Computed values

Task: estimate the HSE06-D3(BJ)//r²SCAN+rVV10 result for the reaction C3H7* → H* + C3H6(g) (β-hydride elimination; the group's β H atom goes to the Ge atom that bore the alkyl) at the two atoms of one dimer (Ge-C3H7 and Ge-H) on otherwise H-covered Ge(001)-2×1 (2.56 nm² cell) (remark: not checked against measurements).
Answer: activation energy Ea 3.36 eV and reverse activation energy from the adsorbed products 2.08 eV

Task: estimate the rev-vdW-DF2//r²SCAN+rVV10 result for the etch step (*O)3SiF + H2O(g) → (*O)2SiF(OH) + *OH (H2O breaking the Si-O back bond) on non-crystalline SiO₂ with free OH at an areal density of 1.4 nm⁻² (at the Si that starts bonded to F at 1.58, O at 1.63, O at 1.63 and O at 1.65 Å, whose 1.65 Å bond breaks, 1.45 nm² cell) (remark: r2SCAN+rVV10 missed its lab check on barriers; a higher saddle may lie on the way; one patch of a glass that a learned potential made; one site of one small amorphous model; the barrier may be largely the molecule's release from another site; the surface is metastable, as it has a lower form).
Answer: activation energy from the adsorbed state 1.30 eV, transition-state energy minus the sum of the isolated reactant energies 0.52 eV and reverse barrier 2.11 eV

Q: What does RPBE//r²SCAN+rVV10 give for the reaction O-H* + AlMe2(OiPr) → O-AlMe(OiPr)* + CH4 (first ligand exchange) on monoclinic HfO₂(1̄11), hydroxylated with 2.3 nm⁻² terminal OH, 2.3 nm⁻² bridging OH and 2.3 nm⁻² H₂O (1.31 nm² cell) (remark: r2SCAN+rVV10 missed its lab check on barriers; other bonds change too)?
A: The activation energy from the adsorbed state is 0.73 eV.

Q: What does HSE06-D3(BJ)//r²SCAN+rVV10 give for the reaction ZrCp(NMe2)3 → Zr(C5H5)(NMe2)2* + NMe2* (dissociative adsorption) on bare β-Si3N4(0001) (1.50 nm² cell) (remark: r2SCAN+rVV10 missed its lab check on barriers)?
A: The activation energy from the adsorbed state is 1.22 eV, the energy of the activated complex with the isolated reactants taken as zero is -5.74 eV and the reverse barrier is 0.40 eV.

Q: What does r²SCAN+rVV10 give for the reaction Cl* + H* → HCl(g) (recombinative desorption) at the two atoms of the upper terrace's last dimer (Si-Cl and Ge-H) on otherwise clean silicon (001) surface with (2×1) terraces separated by rebonded SB steps (4.73 nm² cell) (remark: this method missed its lab check on barriers; a bare dimer is flat rather than buckled in some state; a structure isn't fully relaxed; no saddle was found; other bonds change too; the steps were kept buckled, though a level form with spins is lower in some methods)?
A: The activation energy Ea is 2.39 eV.

Task: estimate the rev-vdW-DF2//r²SCAN+rVV10 result for the reaction GeH3SiH3(g) → GeH2SiH3* + H* (dissociative adsorption) at the two atoms of one dimer (bare Si and bare Si) on otherwise H-terminated Si(001)-(2×1) (2.36 nm² cell) (remark: r2SCAN+rVV10 missed its lab check on barriers).
Answer: activation energy from the adsorbed state 0.23 eV, energy of the activated complex with the isolated reactants taken as zero -0.27 eV, reverse barrier 2.22 eV and overall barrier height, max(Ej − Ei) over all states i and later states j 0.23 eV

Q: What does rev-vdW-DF2//r²SCAN+rVV10 give for the ligand transfer F* + HfCl4 → Cl* + HfFCl3, which hands Cl to a top Zn atom (originally bonded to 4 F and 1 O) on fluorinated ZnO(101̄0) in the wurtzite structure, 11.9×10¹⁴ F/cm² (1.34 nm² cell) (remark: r2SCAN+rVV10 missed its lab check on barriers; a higher saddle may lie on the way; the saddle may be that of another motion; the surface is metastable, as it has a lower form)?
A: The activation energy from the adsorbed state is 0.39 eV, the relative energy of the transition state, with the separated reactants as zero is -1.22 eV and the reverse activation energy from the adsorbed products is 0.40 eV.

Task: estimate the RPBE//r²SCAN+rVV10 result for the reaction N2H4(g) → NH2* + NH2* (dissociative adsorption; NH2 goes to the N atom and NH2 to the In atom) at two bonded surface atoms (bare In and bare N) on unpassivated clean InN(112̄0) surface (1.40 nm² cell) (remark: r2SCAN+rVV10 missed its lab check on barriers; a higher saddle may lie on the way).
Answer: activation energy from the adsorbed state 3.04 eV, ΔE‡ measured from the infinitely separated reactants 1.99 eV and reverse barrier 2.82 eV

Q: What does HSE06-D3(BJ)//r²SCAN+rVV10 give for the reaction O-Hf(NMe2)3* + H2O → O-Hf(NMe2)2(OH)* + HNMe2 (co-reactant's ligand exchange; following O-H* + Hf(NMe2)4 → O-Hf(NMe2)3* + HNMe2; the grafted Hf is bonded to one O and one OH of the surface) on amorphous InGaZnO₄ with a surface OH concentration of 6.9 per nm² (1.16 nm² cell) (remark: r2SCAN+rVV10 missed its lab check on barriers; a barrierless path may exist; a higher saddle may lie on the way; one patch of a glass that a learned potential made; other bonds change too; the saddle covers only a later part of the step)?
A: The Ea, largest rise from a local minimum to a saddle point is 0.16 eV.